DFT results

compound  symmetry  functional  remark  result  experiment
LiV3O8  P21/m, no. 11  B3LYP  -  highest phonon at Γ with LO-TO splitting 1090 cm⁻¹  -
hcp Mg  P63/mmc  HSE06+D3  the same as without the splitting, since it has no polar mode  highest phonon at Γ with LO-TO splitting 292 cm⁻¹  -
Mg3Al2Si3O12 garnet  -  r2SCAN, harmonic  -  highest phonon at Γ with LO-TO splitting 1068 cm⁻¹  -
zinc-blende ZnSe  -  r2SCAN meta-GGA  -  highest phonon at Γ with LO-TO splitting 248 cm⁻¹; LO phonon at Γ 248 cm⁻¹  zone-centre LO phonon 250 cm⁻¹ (zincblende, 298 K)
Cs2SnI6  Fm-3m  B3LYP  -  highest phonon at Γ with LO-TO splitting 162 cm⁻¹  -
chalcopyrite-type ZnGeP2  -  r2SCAN, harmonic  -  highest phonon at Γ with LO-TO splitting 401 cm⁻¹  -
rock-salt AgF  -  HSE06 hybrid DFT  -  highest phonon at Γ with LO-TO splitting 290 cm⁻¹; LO phonon at Γ 290 cm⁻¹  zone-centre LO phonon 9.6 THz, or 320 cm⁻¹ (NaCl structure)
9R-BaRuO3  R-3m, no. 166  r2SCAN meta-GGA  the same as without the splitting, since it is a metal in r²SCAN  highest phonon at Γ with LO-TO splitting 639 cm⁻¹  -
perovskite RbCoF3  -  BLYP  -  highest phonon at Γ with LO-TO splitting 397 cm⁻¹  -
trippkeite CuAs2O4  -  PBEsol, harmonic, on the crystal relaxed again in that  -  highest phonon at Γ with LO-TO splitting 750 cm⁻¹  -
B1 RbCl  -  HSE06+D3  -  highest phonon at Γ with LO-TO splitting 181 cm⁻¹; LO phonon at Γ 181 cm⁻¹  zone-centre LO phonon 171 cm⁻¹
γ-CuI  -  revPBE+D3  -  highest phonon at Γ with LO-TO splitting 162 cm⁻¹; LO phonon at Γ 162 cm⁻¹  zone-centre LO phonon 151 cm⁻¹ (zincblende, 40 K)
Nb2AlC MAX phase  P63/mmc, no. 194  revPBE  the same as without the splitting, since it is a metal in revPBE  highest phonon at Γ with LO-TO splitting 626 cm⁻¹  -
ZnMn2O4  I41/amd, no. 141  PBE0  -  highest phonon at Γ with LO-TO splitting 744 cm⁻¹  -
Na2Ti3O7  P21/m, no. 11  r2SCAN meta-GGA  -  highest phonon at Γ with LO-TO splitting 953 cm⁻¹  -
zinc-blende GaN  -  r2SCAN+D4  -  highest phonon at Γ with LO-TO splitting 743 cm⁻¹; LO phonon at Γ 743 cm⁻¹  zone-centre LO phonon 742 cm⁻¹ (zincblende)
SrFe2As2  I4/mmm, no. 139  DFT-LDA  the same as without the splitting, since it is a metal in LDA  highest phonon at Γ with LO-TO splitting 338 cm⁻¹  -
rock-salt EuSe  -  revPBE  the same as without the splitting, since it is a metal in revPBE  highest phonon at Γ with LO-TO splitting 123 cm⁻¹  zone-centre LO phonon 182 cm⁻¹ (cubic, 300 K, IR measurement)
KNb3O8  Cmcm  DFT-LDA  -  highest phonon at Γ with LO-TO splitting 1000 cm⁻¹  -
tetragonal BiOCl  P4/nmm, no. 129  r2SCAN0  -  highest phonon at Γ with LO-TO splitting 571 cm⁻¹  -
anatase TiO2  -  revPBE+D3  -  highest phonon at Γ with LO-TO splitting 843 cm⁻¹  -
1T-ZrSe2  P-3m1, no. 164  PBE0  -  highest phonon at Γ with LO-TO splitting 270 cm⁻¹  -
scheelite-type CaMoO4  -  r2SCAN meta-GGA  -  highest phonon at Γ with LO-TO splitting 917 cm⁻¹  -
413 MAX phase AlTi4N3  -  SCAN  the same as without the splitting, since it is a metal in SCAN  highest phonon at Γ with LO-TO splitting 614 cm⁻¹  -
AlB2-type MgB2  P6/mmm  PBE+D3  the same as without the splitting, since it is a metal in PBE+D3  highest phonon at Γ with LO-TO splitting 700 cm⁻¹  -
rock-salt KBr  Fm-3m, no. 225  HSE06+D3  -  highest phonon at Γ with LO-TO splitting 172 cm⁻¹; LO phonon at Γ 172 cm⁻¹  zone-centre LO phonon 165 cm⁻¹ (infrared reflectivity oscillator fit)
B20 FeSi  -  r2SCAN, harmonic  the same as without the splitting, since it is a metal in r²SCAN  highest phonon at Γ with LO-TO splitting 461 cm⁻¹  -
InTe  Fm-3m, no. 225  r2SCAN+rVV10, harmonic  the same as without the splitting, since it is a metal in r²SCAN+rVV10  highest phonon at Γ with LO-TO splitting 87.4 cm⁻¹  -
Ta4AlC3 MAX phase  -  r2SCAN, harmonic  the same as without the splitting, since it is a metal in r²SCAN  highest phonon at Γ with LO-TO splitting 714 cm⁻¹  -
spinel ZnFe2O4  Fd-3m, no. 227  r2SCAN+U  with HSE06's ε∞  highest phonon at Γ with LO-TO splitting 662 cm⁻¹  -
Sc3CrO6  R-3  GGA-PBEsol  -  highest phonon at Γ with LO-TO splitting 709 cm⁻¹  -
wurtzite CdSe  P63mc, no. 186  r2SCAN+rVV10  -  highest phonon at Γ with LO-TO splitting 206 cm⁻¹  zone-centre LO phonon 210 cm⁻¹ (hexagonal, 298 K)